Calculated properties

Si(100)-(2×1), with one NH2 and one H on each dimer, and every NH2 on the same side of the row, band of the wag of NH2 bonded to Si (mixed with the Si-N stretch of NH2 bonded to Si; the lower in wavenumber of 2 such; one mode per cell) at the reacting site after the step N-H* + MoO2Cl2 → N-MoO2Cl* + HCl, 1.2 nm² cell by GGA-PBEsol (remark: not checked against measurements; the product may have lower forms; rough, from few k-points) → in-plane IR intensity per cell (x + y) 66 km/mol